Computed values

compound  symmetry  case  method  remark  result
InGe3  I4/mmm  -  RPA@r2SCAN  doubtful: the cell and its end members may not have kept one structure  energy of mixing from In and Ge in the I4/mmm structure 23.21 meV/atom
Ti2Pt2GaSb  I-42d  (110) surface, 4.3 Å film  r²SCAN  -  work function 4.20 eV
ScNbO4  I41/a  -  LDA  doubtful: it includes the strain energy of another functional's geometry  formation energy -3.47 eV/atom
Ga2AlP3  Cc  (010) face, 5.8 Å film  GW (G₀W₀@PBEsol)  -  calculated band gap 1.66 eV
Ti5In3  Cmmm  Sn dopant on an In site (Sn_In) (next to 4 In and 8 Ti), 1 in 12  PET-OMat-S (machine-learned potential)  -  substitution energy -0.30 eV
calcium magnesium oxide  -  (010) slab, about 9 Å thick, with Zn for the outermost Mg  HSE06  -  calculated band gap 3.74 eV
GdMnGe2O7  Cmme  neutral interstitial Ar (Ar_i), 44-atom cell  PBEsol  -  net spin moment of the cell 44 μB; largest spin moment on one atom 6.870 μB
Ti4GaC2S  P-6m2  -  PBEsol  -  calculated band gap 0.00 eV
La3IrNi2Zn3  P-62m  (10-10) face, 18.5 Å film  vdW-DF-cx  -  density of states within about 0.2 eV of the Fermi level 0.681 states/eV per atom
InGeI3  Cmcm  Mn dopant on an In site (Mn_In), 1 in 6  r²SCAN  doubtful: a label or description may not fit the structure that was computed  mean distance from the doped site to its 8 nearest neighbours 3.259 Å
Sn4Ge3Si3  Cm  neutral Si vacancy (site 1 of 3), 30-atom cell  HSE06  -  calculated gap between filled and empty levels 0.000 eV
CoPdZn6  P4/mmm  neutral missing Pd atom (V_Pd), 32-atom cell  r2SCAN+rVV10  -  density of states within about 0.4 eV of the Fermi level 0.468 states/eV per atom
La2Ir4CuP3  P-4m2  As substituting for P (5-fold site), 1 in 9  HSE06  doubtful: it includes the strain energy of another functional's geometry  substitution energy 0.51 eV
MgAuIn  F-43m  -  r2SCAN+SOC  -  density of states within about 0.2 eV of the Fermi level 0.381 states/eV per atom; mean Fermi velocity 10.72 10⁵ m/s
MnSe  Pmm2  Ag substituting for Mn (7-fold site), 1 in 12  r2SCAN+rVV10  doubtful: it includes the strain energy of another functional's geometry  substitution energy 1.57 eV
RuCoCu  -  (10-10) slab, about 9 Å thick  HSE06  -  calculated band gap 0.00 eV
CaMgAg4  F-43m  Li dopant on a Mg site (Li_Mg), 1 in 4  SevenNet-0 (machine-learned potential)  -  substitution energy -0.01 eV
SnGeSe2Te2  P1  -  HSE06  -  calculated band gap 1.07 eV
AsS2  P21  Mo substituting for S (site 8 of 8), 1 in 16  rVV10  -  calculated widest gap near the Fermi level 0.303 eV; calculated gap between filled and empty levels 0.303 eV
Ga3TeSeS  -  Al substituting for Ga (next to 1 Ga, 1 S and 2 Te) in a sheet, 16.7% Al  r²SCAN  doubtful  electron affinity 3.58 eV
CdCl2-type CoCl2  R-3m  sheet, 2 layers  r2SCAN+rVV10  -  largest spin moment on one atom 2.625 μB
ZnPS3  R-3  sheet, 1 layer  BEEF-vdW  -  electron affinity 4.31 eV
In4Al3P7  R3m  neutral missing P atom (V_P) (site 5 of 7), 42-atom cell, from the pure elements  HSE06  doubtful: it includes the strain energy of another functional's geometry  formation energy 2.79 eV
Li2RaGeTe4  I-42m  -  MS0  -  electron effective mass 0.35 m_e